Simulation summary

a 4-layer stack of WSe2 in AbA CaC BcB CbC stacking, sites lettered from the bottom, anions in capitals by HSE06 on r2SCAN+rVV10 geometries (remark: not checked against measurements) → valence band maximum at the Γ point with respect to the top-surface vacuum level -5.227 eV, layer 1 character of the valence-band maximum (bottom layer = 1) 17 %, layer 2 character of the valence-band maximum (bottom layer = 1) 47 %, layer 3 character of the valence-band maximum (bottom layer = 1) 30 %, layer 4 character of the valence-band maximum (bottom layer = 1) 6 %, conduction band edge Ec at 0.53 of the Γ–K distance from the zone center, relative to the vacuum level on the upper side -3.565 eV
an antiparallel bilayer of PtSe2 in AbC AcB stacking, under a vertical pressure of 8 GPa, sites lettered from the bottom, anions in capitals by rev-vdW-DF2 (remark: not checked against measurements) → VBM relative to the vacuum level above -4.947 eV, CBM energy referenced to the top-surface vacuum level -4.678 eV
van der Waals stack of 3 WS2 monolayers in an AbA–CaC–AbA arrangement, stacking sequence read from the bottom up, capital letters denote anions by LDA (remark: not checked against measurements) → VBM relative to the vacuum level above -5.401 eV, CBM energy referenced to the top-surface vacuum level -4.285 eV
5-layer stack of BN in Ab Ca Ac Ca Ac stacking, stacking sequence read from the bottom up, capital letters denote anions by r2SCAN+rVV10 (remark: not checked against measurements) → E_VBM relative to the top-surface vacuum level, at k = Γ + 0.93(K − Γ) -6.087 eV, layer 1 character of the valence-band maximum (bottom layer = 1) 1 %, layer 2 character of the valence-band maximum (bottom layer = 1) 11 %, layer 3 character of the valence-band maximum (bottom layer = 1) 27 %, layer 4 character of the valence-band maximum (bottom layer = 1) 37 %, layer 5 character of the valence-band maximum (bottom layer = 1) 24 %
two-layer vdW heterostructure stacked AbA CaC with MoSe2 beneath H-WSTe (Te-W-S from the bottom), stacking notation starts at the bottom, capitals mark anions, common in-plane lattice imposed on the layers by LDA (remark: not checked against measurements) → VBM relative to the vacuum level above -6.027 eV, CBM energy referenced to the top-surface vacuum level -5.199 eV
a 3-layer stack of GaSe in AbbA CaaC AbbA stacking, sites lettered from the bottom, anions in capitals by rev-vdW-DF2 with spin-orbit coupling (remark: not checked against measurements) → E_VBM relative to the top-surface vacuum level, at k = Γ + 0.11(K − Γ) -5.500 eV, layer 1 character of the valence-band maximum (bottom layer = 1) 26 %, layer 2 character of the valence-band maximum (bottom layer = 1) 48 %, layer 3 character of the valence-band maximum (bottom layer = 1) 26 %, conduction band minimum at Γ relative to the top vacuum level -4.366 eV, layer 1 character of the conduction-band minimum (bottom layer = 1) 31 %
a 3-layer stack of MoSe2 in AbA BcB AbA stacking, sites lettered from the bottom, anions in capitals by rev-vdW-DF2 with spin-orbit coupling (remark: not checked against measurements) → valence band maximum at the Γ point with respect to the top-surface vacuum level -5.217 eV, layer 1 character of the valence-band maximum (bottom layer = 1) 19 %, layer 2 character of the valence-band maximum (bottom layer = 1) 62 %, layer 3 character of the valence-band maximum (bottom layer = 1) 19 %, conduction band edge Ec at 0.56 of the Γ–K distance from the zone center, relative to the vacuum level on the upper side -4.224 eV, layer 1 character of the conduction-band minimum (bottom layer = 1) 29 %
parallel bilayer of GaSe-type AlTe on InSe in AbbA CaaC stacking, stacking notation starts at the bottom, capitals mark anions, common in-plane lattice imposed on the layers by HSE06 on r2SCAN+rVV10 geometries (remark: not checked against measurements) → E_VBM relative to the top-surface vacuum level, at k = Γ + 0.19(K − Γ) -5.677 eV, layer 1 character of the valence-band maximum (bottom layer = 1) 23 %, layer 2 character of the valence-band maximum (bottom layer = 1) 77 %, conduction band minimum at Γ relative to the top vacuum level -4.019 eV, layer 1 character of the conduction-band minimum (bottom layer = 1) 93 %, layer 2 character of the conduction-band minimum (bottom layer = 1) 7 %
three-layer MoSe2/WSe2/MoSe2 van der Waals heterostructure with the bottom-to-top stacking sequence AbA BaB AbA, stacking notation starts at the bottom, capitals mark anions, common in-plane lattice imposed on the layers by HSE06 on r2SCAN+rVV10 geometries (remark: not checked against measurements) → valence band maximum at the Γ point with respect to the top-surface vacuum level -5.381 eV, layer 1 character of the valence-band maximum (bottom layer = 1) 17 %, layer 2 character of the valence-band maximum (bottom layer = 1) 66 %, layer 3 character of the valence-band maximum (bottom layer = 1) 17 %, vacuum-aligned CBM at K (top-side vacuum reference) -3.810 eV, layer 1 character of the conduction-band minimum (bottom layer = 1) 50 %
3-layer stack of MoSi2N4 in AbBcBbA BcCaCcB CbBaBbC stacking, stacking sequence read from the bottom up, capital letters denote anions by HSE06 on r2SCAN+rVV10 geometries (remark: not checked against measurements) → valence band maximum at the Γ point with respect to the top-surface vacuum level -5.735 eV, layer 1 character of the valence-band maximum (bottom layer = 1) 87 %, layer 2 character of the valence-band maximum (bottom layer = 1) 12 %, layer 3 character of the valence-band maximum (bottom layer = 1) 1 %, vacuum-aligned CBM at K (top-side vacuum reference) -3.493 eV, layer 1 character of the conduction-band minimum (bottom layer = 1) 0.00 %
SnS-type phase of monolayer SnS, optimized from a polar starting geometry by r2SCAN (remark: not checked against measurements) → VBM relative to the vacuum level above -5.013 eV, CBM energy referenced to the top-surface vacuum level -3.099 eV
MoTe2 (H phase, 3 layers, stacking: AbA CaC AbA), stacking sequence read from the bottom up, capital letters denote anions by rev-vdW-DF2 (remark: not checked against measurements) → VBM relative to the vacuum level above -5.049 eV, CBM energy referenced to the top-surface vacuum level -4.146 eV
H-stacked WS2-on-MoS2 bilayer in AbA BaB registry, stacking notation starts at the bottom, capitals mark anions, common in-plane lattice imposed on the layers by r2SCAN+rVV10 (remark: not checked against measurements) → valence band maximum at the Γ point with respect to the top-surface vacuum level -5.604 eV, layer 1 character of the valence-band maximum (bottom layer = 1) 40 %, layer 2 character of the valence-band maximum (bottom layer = 1) 60 %, vacuum-aligned CBM at K (top-side vacuum reference) -4.357 eV, layer 1 character of the conduction-band minimum (bottom layer = 1) 100 %, layer 2 character of the conduction-band minimum (bottom layer = 1) 0.00 %
bilayer van der Waals heterostructure of ZrS2 on GaSe with parallel AbbA BcA stacking, stacking notation starts at the bottom, capitals mark anions, common in-plane lattice imposed on the layers by r2SCAN+rVV10 (remark: not checked against measurements) → E_VBM relative to the top-surface vacuum level, at k = Γ + 0.17(K − Γ) -6.073 eV, layer 1 character of the valence-band maximum (bottom layer = 1) 90 %, layer 2 character of the valence-band maximum (bottom layer = 1) 10 %, E_CBM(M) − E_vac (top side) -5.246 eV, layer 1 character of the conduction-band minimum (bottom layer = 1) 1 %, layer 2 character of the conduction-band minimum (bottom layer = 1) 99 %
untwisted (0°) bilayer ZrSe2 in the AbC BcA registry, stacking sequence read from the bottom up, capital letters denote anions by rev-vdW-DF2 (remark: not checked against measurements) → VBM relative to the vacuum level above -5.710 eV, CBM energy referenced to the top-surface vacuum level -5.442 eV
single-layer SnSe with the SnS-type structure, strained by -2% along zigzag and clamped along armchair, atoms relaxed from a polar structure by PBEsol with spin-orbit coupling (remark: not checked against measurements; it has no polar well) → valence band maximum relative to the vacuum above (at 0.84 of the way from Γ to X) -3.976 eV, conduction band edge Ec at 0.84 of the Γ–Y distance from the zone center, relative to the vacuum level on the upper side -3.578 eV